DFT results

According to DFT (r2SCAN), the recoil ejection of Cl from the surface of Si(100)(2×1) with H–Si–Si–H dimers after taking up 1.7 × 10¹⁴ HCl/cm² (kick along the outward normal to the Cl atom, which has 1 Cl-Si bond to the surface and is outermost, 1.18 nm² cell at 0 K) (remark: Bader's method divides the host's own bonds unreliably) has a mean Bader charge on the bonded Si neighbors before the kick of 0.63 e.